Calculated properties

LaAg$_2$O$_4$ (C2/c, #15) by r²SCAN → K/G 3.14, longitudinal sound velocity 5.16 km/s, transverse sound velocity 2.44 km/s, average acoustic velocity 2.74 km/s, θ$_D$ 341 K, minimum phonon thermal conductivity 0.97 W/m-K
InAlCr2O6 (R3) by r2SCAN+U → K/G 2.01, longitudinal sound velocity 8.13 km/s, transverse sound velocity 4.45 km/s, average acoustic velocity 4.96 km/s, θ$_D$ 683 K, minimum phonon thermal conductivity 2.0 W/m-K